{"compound": "β-gallium oxide", "system": "oxygen vacancy defect paired with aluminum at the gallium position, on the O site with 3 Ga neighbours at a mean 1.91 Å and the Ga site with 6 O neighbours at a mean 2.00 Å, net spin 1 μB at charge +1 and 0 μB at charge 0, in a metastable form at charge 0", "method": "DFT-r2SCAN", "remark": "one charge is never the lowest (negative U); the pair isn't bound at some charges; such values missed their lab check", "relaxation energy (charge +1, from the geometry of charge 0) [eV]": 1.56, "Huang Rhys factor (charge +1, from the geometry of charge 0)": 57, "effective phonon energy (charge +1, along the +1/0 configuration coordinate) [meV]": 24, "relaxation energy (charge 0, from the geometry of charge +1) [eV]": 1.14, "Huang Rhys factor (charge 0, from the geometry of charge +1)": 42, "effective phonon energy (charge 0, along the +1/0 configuration coordinate) [meV]": 22}